Computed values

According to r2SCAN, NiAs-type PtSn [P6_3/mmc] (+1.6% biaxial strain in the (11-20) plane, other dimensions held) has an electronic density of states near the Fermi level (within about 0.2 eV) of 0.367 states/eV per atom, an average Fermi velocity of 9.846 10⁵ m/s, an energy relative to the unstrained structure of 10.45 meV/atom and an average of the two in-plane principal stresses (tension taken as positive) of 4.909 GPa.

According to HSE06, CoSi [Pnma] has a lowest zone-center optical phonon frequency (negative if imaginary) of 122.3 cm-1.

At the SevenNet-l3i5+D3(BJ) (machine-learned potential) level, Ba3In3Ge2SbO14 [P321] shows a lowest zone-center optical phonon frequency (negative if imaginary) of -59.02 cm-1.

According to MACE-MPA-0 (machine-learned potential), Ta4NiAl [I422] has a bulk modulus B of 206 GPa.